Computed values

When tetragonal SrZrN₂ (space group I4̄2d) (under 1.5 GPa) is calculated with LAK, the mh* (harmonic average over directions) is 1.180 m_0.
We ran HSE06 hybrid DFT on monoclinic Ga₄B₂N₄AsP (space group Cm) (remark: doubtful) and found that its mh* (harmonic average over directions) is 0.328 m_0.
We ran DFT-LDA on Pb3Sb2O8 (space group C2/m) and found that its mh* (harmonic average over directions) is 1.327 m_0.
We ran DFT (PBEsol) on a two-dimensional crystal of GeBiSbTe₄ and found that its mh* (harmonic average over directions) is 0.533 m_0.
When monoclinic C₁₆H₁₁BrO (space group P2₁/c) (under 1.5 GPa) is calculated with r2SCAN+D3(BJ), the mh* (harmonic average over directions) is 3.150 m_0.
We ran r2SCAN meta-GGA on pyrite platinum pernitride (-1% isotropic strain within the (111) plane) and found that its mh* (harmonic average over directions) is 0.272 m_0, its strain energy per atom is 3.244 meV per atom and its avg. in-plane stress (+ = tension) is -5.635 GPa.
We ran r2SCAN+rVV10 on monoclinic GeAsS₃ (space group C2/m) (same cell size and shape as SiAsS₃) and found that its mh* (harmonic average over directions) is 0.965 m_0 and its median of the energy distribution of optical transitions is 4.292 eV.
When orthorhombic LuCuO₃ (space group Pbcm) (shear strain of +1.5% between the [010] and [001] directions) is calculated with DFT (PBEsol), the mh* (harmonic average over directions) is 1.109 m_0, the median of the energy distribution of optical transitions is 2.313 eV, the strain energy per atom is 0.528 meV per atom and the shearing stress (τ) is 0.954 GPa.
When cubic calcium metasilicate perovskite (space group Pm3̄m) (-1.5% [001] uniaxial strain) is calculated with PBEsol+D3, the mh* (harmonic average over directions) is 0.863 m_0, the strain energy per atom is 2.090 meV per atom and the longitudinal stress in uniaxial tension (+) or compression (−) is -5.027 GPa.
When orthorhombic In₅GaP₃Sb₃ (space group Pmm2) is calculated with TASK, the mh* (harmonic average over directions) is 0.108 m_0 and the median of the energy distribution of optical transitions is 4.332 eV.
When monoclinic C₁₆H₆S₆ (space group C2/c) (under 6 GPa) is calculated with rVV10, the mh* (harmonic average over directions) is 0.852 m_0.
When orthorhombic Pb₃ZrTi₂O₉ (space group Cmmm) (under 6 GPa) is calculated with DFT (PBEsol), the mh* (harmonic average over directions) is 0.429 m_0.
When tetragonal Sn₅Ge₃O₈ (space group I4mm) is calculated with DFT-LDA, the mh* (harmonic average over directions) is 1.147 m_0.
When monoclinic P₂TeS₈ (space group C2/m) is calculated with rVV10 (remark: doubtful: it relaxed to a cell whose proportions differ from the given one's by over 8%), the mh* (harmonic average over directions) is 1.723 m_0.
We ran r2SCAN+rVV10 on monoclinic Mo₃WO₁₂ (space group Cm) (+2% isotropic strain within the (001) plane) (remark: doubtful) and found that its mh* (harmonic average over directions) is 1.828 m_0.
When monoclinic C₃H₆CrN₂O₆ (space group P2₁/m) (under biaxial strain of -2.25% in the (001) plane, other dimensions fixed) is calculated with SG4 (remark: doubtful), the mh* (harmonic average over directions) is 4.818 m_0.
When tetragonal Ga₂S₂Te (space group I4₁md) (+1% [100] uniaxial strain) is calculated with HSE06 hybrid DFT (remark: doubtful), the mh* (harmonic average over directions) is 1.717 m_0.
We ran MGGAC on trigonal GaAl₂As₃ (space group P3m1) (under biaxial strain of +3.6% in the (0001) plane, other dimensions fixed) and found that its mh* (harmonic average over directions) is 0.295 m_0.
When orthorhombic CsNa₂As (space group Pmmn) is calculated with PBEsol+D3 (remark: doubtful: the gap is so narrow that the bands may be inverted), the mh* (harmonic average over directions) is 1.045 m_0.
We ran r2SCAN meta-GGA on monoclinic CsTaAs₂O₈ (space group C2/m) (+1% isotropic strain within the (010) plane) (remark: doubtful) and found that its mh* (harmonic average over directions) is 4.198 m_0.
When orthorhombic CO₂ (carbon dioxide) (space group Pbcn) (under 1 GPa) is calculated with r2SCAN+D3(BJ) (remark: doubtful), the mh* (harmonic average over directions) is 2.647 m_0.
As measured, unstrained CdAs2 (tetragonal, I4122) has a hole mass of 0.346 m_e (single crystal, transverse, cyclotron resonance). When tetragonal CdAs₂ (cadmium diarsenide) (space group I4₁22) (-1.6% isotropic strain within the (100) plane) is calculated with r2SCAN meta-GGA (remark: doubtful), the mh* (harmonic average over directions) is 0.216 m_0.
When tetragonal Al₃B₂As₅ (space group I4̄m2) is calculated with r2SCAN meta-GGA, the mh* (harmonic average over directions) is 0.278 m_0.
When monoclinic AgSeO₃ (space group P2₁/m) is calculated with EV93 (remark: doubtful), the mh* (harmonic average over directions) is 2.862 m_0.